Calculated properties

Cs2ThCl6 (Fm-3m) was studied in DFT-r2SCAN, where its volumetric mass density equals 3.71 g cm⁻³, its ΔE vs. competing phases equals 15 meV/atom and its cohesion energy equals 4.16 eV per atom.

Within DFT-r2SCAN, MgGe2F6 (P21/c) is found to have a volumetric mass density of 2.84 g cm⁻³, a ΔE vs. competing phases of 45 meV/atom and a cohesion energy of 4.38 eV per atom.

NaNiAs (P4/nmm, tetragonal) was studied in DFT-r2SCAN, where its volumetric mass density equals 4.87 g cm⁻³, its ΔE vs. competing phases equals 6 meV/atom, its cohesion energy equals 3.29 eV per atom and its total DOS at the Fermi energy equals 0.69 per eV per atom.

Within r²SCAN+U, Sr<sub>2</sub>AgFeO<sub>6</sub> (I4/m, tetragonal) is found to have a volumetric mass density of 5.92 g cm⁻³ and a total DOS at the Fermi energy of 0.204 per eV per atom.

Within DFT-r2SCAN, Be2Si (Fm-3m) is found to have a volumetric mass density of 2.08 g cm⁻³, a cohesion energy of 3.84 eV per atom and a total DOS at the Fermi energy of 0.121 per eV per atom.

Na<sub>2</sub>ZnF<sub>6</sub> (Fm-3m, cubic) was studied in DFT-r2SCAN, where its volumetric mass density equals 3.40 g cm⁻³, its ΔE vs. competing phases equals 102 meV/atom and its cohesion energy equals 3.10 eV per atom.

TcOCl2 (Immm) was studied in r²SCAN+rVV10, where its volumetric mass density equals 4.15 g cm⁻³, its ΔE vs. competing phases equals 78 meV/atom, its cohesion energy equals 4.25 eV per atom and its total DOS at the Fermi energy equals 0.48 per eV per atom.

Ba<sub>3</sub>Ho<sub>4</sub>O<sub>9</sub> (P-6, hexagonal) was studied in DFT-r2SCAN, where its volumetric mass density equals 7.35 g cm⁻³ and its ΔE vs. competing phases equals 118 meV/atom.